* CaTi2F10 (C2/m), (001) surface: DFT-r2SCAN surface energy 0.18 J/m²